{"formula": "Sc3Co4Ga2", "sg": "C2/m", "xc": "r²SCAN", "net magnetization [T]": 0.40, "spin polarization ratio at the Fermi level [%]": -30}
{"formula": "MoTi5Zn4", "sg": "P4/mmm", "xc": "r²SCAN", "mean atomic volume [A^3/atom]": 15.6}